Within DFT-r2SCAN, substitutional Cr on the Ti site in titanium diboride (TiB₂) (P6/mmm, no. 191) is found to have a Bader charge of Cr of 1.10 e, a magnetic moment of Cr of 1.77 μB, a relaxation volume of -2.0 Å³, a shortest Cr-B distance of 2.36 Å and a shortest Cr-Ti distance of 3.03 Å.

Within DFT-r2SCAN, Cr diffusion by exchange with a vacancy in titanium silicon carbide (Ti₃SiC₂) (P6₃/mmc, no. 194) (replacing silicon, with a silicon-site vacancy as its partner) is found to have a Bader charge of Cr (in the lowest state) of -0.14 e, a magnetic moment of Cr (in the lowest state) of 3.06 μB, a relaxation volume (in the lowest state) of 5.0 Å³, a shortest Cr-Ti distance (in the lowest state) of 2.75 Å and a shortest Cr-Si distance (in the lowest state) of 2.80 Å.

Cr on Ti's site in RuTi (Pm-3m) was studied in DFT-r2SCAN, where its Bader charge of Cr equals 0.76 e, its magnetic moment of Cr equals 2.42 μB, its relaxation volume equals -2.0 Å³, its shortest Cr-Ru distance equals 2.66 Å and its shortest Cr-Ti distance equals 3.03 Å.